Simulation summary

At the HSE06 on r²SCAN geometries level, an H atom (of a hydroxyl; nearest O at 0.988 and 1.88 Å; its O has In at 2.23 Å (which has 5 O), In at 2.23 Å (5 O), In at 2.27 Å (6 O)) at interstitial H (charge +1; as a hydroxyl; nearest metals In at 2.6 Å, In at 2.8 Å, In at 2.9 Å, In at 2.9 Å and In at 3.1 Å) in In-Zn-O in the amorphous phase (In:Zn at. ratio 5:1) (remark: such values missed their lab check, which had only other elements; a learned potential made the glass) shows a ²H NMR quadrupolar coupling parameter C_Q of 0.228 MHz and a ηQ of 0.02.
At the r2SCAN level, an H atom (neighbours Zn at 1.68 Å (which has 4 O), Ga at 1.73 Å (3 O); nearest O at 2.42 and 2.50 Å) at an O vacancy holding one H (charge -1; as H on metal; the missing O was bonded to 2 Ga and 1 Zn; nearest metals Ga at 1.5 Å, Ga at 1.5 Å, Zn at 2.1 Å, Zn at 3.5 Å and Zn at 3.6 Å) in amorphous In-Ga-Zn oxide (In:Ga:Zn = 1:4:1) (remark: such values missed their lab check, which had only other elements; a learned potential made the glass; metals trap two of the electrons, and in HSE06 such forms are almost never as stable as charge +1) shows a ²H NMR quadrupolar coupling parameter C_Q of 0.058 MHz and a ηQ of 0.42.
At the HSE06 on r²SCAN geometries level, an H atom (neighbours In at 2.02 Å (which has 4 O), In at 2.04 Å (4 O), In at 2.33 Å (5 O); nearest O at 2.53 and 2.58 Å) at an O vacancy holding one H (charge +1; as H on metal; the missing O was bonded to 4 In; nearest metals In at 2.1 Å, In at 2.3 Å, In at 2.3 Å, In at 2.5 Å and In at 3.1 Å) in amorphous In-Ga-Zn-O (In:Ga:Zn = 3:1:1) (remark: such values missed their lab check, which had only other elements; a learned potential made the glass) shows a ²H NMR quadrupolar coupling parameter C_Q of -0.024 MHz and a ηQ of 0.84.
According to LAK on r²SCAN geometries, an H atom (of a hydroxyl; nearest O at 0.990 and 1.67 Å; its O has Ga at 1.89 Å (which has 5 O), In at 2.10 Å (6 O), Zn at 2.27 Å (5 O)) at interstitial H (charge +1; as a hydroxyl; nearest metals Ga at 2.4 Å, Ga at 2.5 Å, Ga at 2.6 Å, In at 2.8 Å and Zn at 2.8 Å) in amorphous In-Ga-Zn-O (In:Ga:Zn = 2:3:1) (remark: such values missed their lab check, which had only other elements; a learned potential made the glass) has a ²H NMR quadrupolar coupling parameter C_Q of 0.208 MHz and a ηQ of 0.05.
At the HSE06 on r²SCAN geometries level, an H atom (of a hydroxyl; nearest O at 0.970 and 2.05 Å; its O has Ga at 1.87 Å (which has 4 O), Zn at 2.02 Å (4 O)) at interstitial H (charge +1; as a hydroxyl; nearest metals Ga at 2.5 Å, Zn at 2.5 Å, Zn at 2.6 Å, In at 2.8 Å and Ga at 3.0 Å) in amorphous In-Ga-Zn-O (In:Ga:Zn = 1:2:1) (remark: such values missed their lab check, which had only other elements; a learned potential made the glass) shows a ²H NMR quadrupolar coupling parameter C_Q of 0.280 MHz and a ηQ of 0.06.
At the r2SCAN level, an H atom (of a hydroxyl; nearest O at 0.990 and 1.70 Å; its O has In at 2.08 Å (which has 5 O), In at 2.24 Å (6 O)) at interstitial H (charge -1; as a hydroxyl; nearest metals In at 2.6 Å, In at 2.6 Å, In at 3.0 Å, In at 3.0 Å and Ga at 3.2 Å) in In-Ga-O in the amorphous phase (In:Ga at. ratio 3:1) (remark: such values missed their lab check, which had only other elements; a learned potential made the glass; it may ionize in a larger cell; metals trap two of the electrons, and in HSE06 such forms are almost never as stable as charge +1; includes a lasting rearrangement of the glass) shows a ²H NMR quadrupolar coupling parameter C_Q of 0.216 MHz and a ηQ of 0.13.
At the LAK on r²SCAN geometries level, an H atom (neighbours In at 1.98 Å (which has 4 O), In at 2.10 Å (5 O); nearest O at 2.57 and 2.67 Å) at an O vacancy with one H 2.6 Å away (charge -1; as H on metal; the missing O was bonded to 2 In and 1 Zn; the metals nearest to the vacant site are In at 1.5 Å, In at 1.9 Å, Zn at 3.3 Å, Zn at 3.4 Å and Zn at 3.5 Å) in InGaZnO4 (amorphous, low density, 5.53 g/cm³) (remark: such values missed their lab check, which had only other elements; a learned potential made the glass; the structure isn't a minimum in HSE06; metals trap two of the electrons, and in HSE06 such forms are almost never as stable as charge +1; the sign means little, as η is near 1) shows a ²H NMR quadrupolar coupling parameter C_Q of -0.024 MHz and a ηQ of 0.95.
At the HSE06 on r²SCAN geometries level, an H atom (neighbours Zn at 1.76 Å (which has 3 O), In at 1.84 Å (4 O); nearest O at 2.79 and 2.80 Å) at an O vacancy holding one H (charge +1; as H on metal; the missing O was bonded to 2 In and 2 Zn; nearest metals Zn at 1.8 Å, In at 2.0 Å, In at 2.5 Å, Zn at 2.7 Å and In at 3.5 Å) in amorphous In-Ga-Zn oxide (In:Ga:Zn = 2:1:3) (remark: such values missed their lab check, which had only other elements; a learned potential made the glass) shows a ²H NMR quadrupolar coupling parameter C_Q of 0.077 MHz and a ηQ of 0.01.
At the LAK on r²SCAN geometries level, an H atom (neighbours In at 1.92 Å (which has 5 O), Zn at 1.92 Å (4 O); nearest O at 2.45 and 2.80 Å) at an O vacancy holding one H (charge +1; as H on metal; the missing O was bonded to 3 In and 1 Zn; nearest metals In at 2.0 Å, Zn at 2.0 Å, In at 2.3 Å, In at 2.4 Å and Ga at 3.2 Å) in amorphous In-Ga-Zn-O (In:Ga:Zn = 2:1:1) (remark: such values missed their lab check, which had only other elements; a learned potential made the glass) shows a ²H NMR quadrupolar coupling parameter C_Q of 0.045 MHz and a ηQ of 0.19.
According to HSE06 on r²SCAN geometries, an H atom (of a hydroxyl; nearest O at 0.966 and 1.94 Å; its O has Ga at 1.96 Å (which has 4 O), Ga at 2.04 Å (5 O)) at interstitial H (charge -1; as a hydroxyl; nearest metals Ga at 2.5 Å, Zn at 2.5 Å, Ga at 2.6 Å, Ga at 2.7 Å and Ga at 2.9 Å) in Ga-Zn-O in the amorphous phase (Ga:Zn at. ratio 5:1) (remark: such values missed their lab check, which had only other elements; a learned potential made the glass; metals trap two of the electrons) has a ²H NMR quadrupolar coupling parameter C_Q of 0.287 MHz and a ηQ of 0.07.
At the LAK on r²SCAN geometries level, an H atom (neighbours Zn at 1.61 Å (which has 3 O), Zn at 1.68 Å (3 O); nearest O at 2.59 and 2.74 Å) at interstitial H (charge -1; as H on metal; nearest metals Zn at 1.6 Å, Zn at 1.7 Å, Zn at 2.9 Å, Zn at 3.1 Å and Ga at 3.2 Å) in amorphous Ga-Zn oxide (Ga:Zn = 1:2) (remark: such values missed their lab check, which had only other elements; a learned potential made the glass; usually not the lowest form at this charge) shows a ²H NMR quadrupolar coupling parameter C_Q of 0.069 MHz and a ηQ of 0.48.